DFT results

We ran r²SCAN on a (01-18)-oriented Hf5Al2N3 surface (space group R-3m, rhombohedral) and found that its surface energy per unit area is 1.93 J/m².
We ran r2SCAN+rVV10 on SnCdTl2S4 (space group I-42m, tetragonal) and found that its elastic shear modulus is 15 GPa and its elastic modulus (E) is 39 GPa.
When Pd4Cu5Sb (space group P-1) is calculated with G0W0 from r2SCAN, the G0W0 electron lifetime at 2 eV is 12.0 fs, the electron λ_inel (2 eV, G₀W₀) is 11.1 nm, the electron λ_inel (5 eV, G₀W₀) is 2.2 nm, the quasihole lifetime at 2 eV from one-shot GW is 8.6 fs and the inelastic mean free path (IMFP) of 2 eV holes from G₀W₀ is 0.9 nm.
When Zn2Er (space group Imma, orthorhombic) is calculated with GGA-PBEsol (remark: 4f moments left out), the net magnetic moment μ is 0.00 Bohr magnetons per atom.